{"formula": "wurtzite GaN", "sg": "#186", "case": "(Mn_Ga + P_N) complex, charge 0, spin 2, about C3v symmetry, nucleus: Ga with 4 N at 1.92 to 1.96 Å, 3.25 Å from the atom with the most spin, mean of 6 alike", "xc": "PBEsol on HSE06 geometries", "quadrupole coupling eQVzz/h of ⁶⁹Ga [MHz]": -7.03, "net spin on the atom (in its Voronoi cell) [electrons]": 0.014}